DFT results

DLPNO-CCSD(T)/CBS//B3LYP-D4 plus ωB97M-V/SMD solvation gives HF attack on a SiH₂(GeH₃)-GeH₃ cluster representing SiGe with Si–Ge bond rupture in aqueous medium (3 further explicit waters, etchant at 1 mol/L, associative path) (remark: this method missed its lab check) a Gibbs energy change ΔG for forming the prereaction complex from the separated reactants at 25 °C of 31.2 kJ/mol, a ΔG(INT1, adduct) at 25 °C relative to separated reactants of 90.6 kJ/mol, a Gibbs free energy of TS2 (Si–Ge bond cleavage) relative to the separated reactants at 25 °C of 104.1 kJ/mol, a relative Gibbs energy ΔG of INT2 (bond cleaved, incoming group bound to the central atom, 25 °C, separated reactants as zero) of 98.1 kJ/mol and a G(product complex) − G(separated reactants) at 25 °C of -29.7 kJ/mol.

rev-vdW-DF2 gives an ordered monolayer of the silanetriol C11H26O3Si (O-H* + R-Si(OH)3 → O-Si(OH)2R* + H2O, R = undecyl) on β-Si₃N₄(0001) substrate with 6.0 OH sites/nm² and 6.0 NH sites/nm² (2 molecules per nm², 1 per cell) (remark: this kind of calculation missed its lab check; such changes were mostly too negative; the silanes aren't cross-linked) a work function change upon coating (vacuum level shift, no band bending) of -0.26 eV.

r²SCAN+rVV10 predicts that the reaction MoCl5 → MoCl4* + Cl* at a full inhibitor layer of aniline (bound by aniline → C6H6N* + ½ H2; 2.0 per nm²), less one molecule per cell, on W(110) (clean surface) (1.48 nm² cell) has a q_Bader of the reacting Mo atom at the transition state of 1.09 e and a q_Bader of the reacting Cl atom at the transition state of -0.62 e.

HSE06 on r²SCAN+rVV10 geometries predicts that an M-phase (P21/c) ZrO₂ (110) film with 8 layers of metal ions and vacuum on both sides (with 1 × (O replaced by NH) on each face per 39 Å² cell) (remark: not checked against measurements) has a surface formation energy (mean of both faces, relative to the crystal and free NH3 and H2O at 0 K) of 1.85 J/m², a formation energy relative to bulk monoclinic P21/c and gas-phase NH₃ and H₂O at 0 K of 555.9 meV per cation and a reaction energy ΔE per replacement of O with NH on the pristine film, consuming NH₃ and releasing H₂O (negative if favourable) of 1.150 eV.

rev-vdW-DF2//r²SCAN+rVV10 gives the reaction O-H* + Ru(EtCp)(NC4H4) → O-Ru(EtCp)* + pyrrole (Ru(EtCp)(NC4H4) = (ethylcyclopentadienyl)(pyrrolyl)ruthenium) at a full inhibitor layer of bis(dimethylamino)dimethylsilane (bound by SiMe2(NMe2)2 + H* → SiC4H12N* + C2H7N; 2.1 per nm²), less one molecule per cell, on amorphous SiO2 with 4.1 OH per nm² (1.45 nm² cell) (remark: not checked against measurements; one patch of a glass that a learned potential made; the reference layer relaxed to a lower form; the slab has a lower form) a reaction energy to the adsorbed products, relative to the separated reactants of 0.09 eV and an energy of the separated products relative to the separated reactants of 1.10 eV.

ωB97M-V/C-PCM//B3LYP-D4 predicts that In–As bond scission in InCl₂(H₂O)-AsH₂, a molecular model of InAs, via acidic hydrolysis with H₃O⁺ in water (3 further explicit waters, etchant at 1 mol/L, hydrolysis) (remark: this method missed its lab check; the metal has fewer neighbors than in many solids, so may react far more easily than its film; the metal may hold too few waters; ωB97M-V's barriers on metals are below measured ones) has a Gibbs free energy barrier at 25 °C (largest rise from the reactants or any preceding minimum) of 91.2 kJ/mol and a log₁₀(k_TST/s⁻¹) per bond (25 °C, [etchant] = 1 M) of -3.2.

LAK on r²SCAN geometries predicts that an O atom (neighbours Ga at 1.83 Å (which has 4 O), In at 2.10 Å (3 O), In at 2.23 Å (6 O); 4.22 Å from the defect) at an O vacancy holding one H (charge 0; as H on metal; the missing O was bonded to 2 In and 1 Zn; nearest metals Zn at 1.9 Å, In at 2.2 Å, In at 2.2 Å, In at 3.2 Å and Zn at 3.2 Å) in reduced-density amorphous InGaZnO₄ (ρ = 5.53 g cm⁻³) (remark: not checked against measurements; a learned potential made the glass; it may ionize in a larger cell; this form is never the stable one in HSE06) has a ¹⁷O isotropic hfcc of -77.0 MHz, a ¹⁷O HFC tensor principal value of least magnitude of -65.0 MHz, an intermediate-magnitude principal component of the oxygen-17 hyperfine interaction of -65.0 MHz and a ¹⁷O hyperfine tensor eigenvalue of greatest magnitude of -99.0 MHz.

HSE06 gives B in an interstitial position in bixbyite In₂O₃ in Ia3̄, No. 206 a shortest B–O bond length, q = +3 of 1.48 Å.

DD-RSH-CAM predicts that Na in an interstitial position in ordered Ga₀.₁₂₅Al₀.₈₇₅N in Cm, No. 8 (an ordered alloy) (remark: this charge state isn't settled) has a shortest Na–N bond length, q = -1 of 2.21 Å.

DD-PBE0 predicts that the N_O defect in a-In-Ga-O (In/Ga = 3/1) (at an O site originally bonded to Ga at 1.93 Å, In at 2.14 Å, In at 2.16 Å, In at 2.27 Å) (remark: a learned potential made the glass; not checked against measurements, and a related check on crystals missed; a single hole may be bound too weakly; one site in one model) has a donor ionization energy (1+/0) of 0.49 eV, a transition level ε(0/1-) measured down from the CBM of 1.36 eV, a transition level ε(1+/0) measured from the VBM of 2.54 eV and an acceptor ionization energy (0/1-) of 1.67 eV.

LC-ωPBE-D3(BJ)/SMD//B3LYP-D4 gives the aqueous cleavage of the Si-C bond of Si(OH)3-CH2SiH3 (a cluster model of SiC or SiCO) by HF2⁻ (3 further explicit waters, etchant at 1 mol/L, an alternative to the lowest path found, dissociative path) (remark: this method missed its lab check) a Gibbs free energy barrier at 25 °C (largest rise from the reactants or any preceding minimum) of 175.1 kJ/mol.

optB88-vdW//rev-vdW-DF2 predicts that the reaction BI* + H* → HI* + B* on Cu(111) (remark: not checked against measurements) has a ΔE of reaction with adsorbates at infinite separation of 1.89 eV.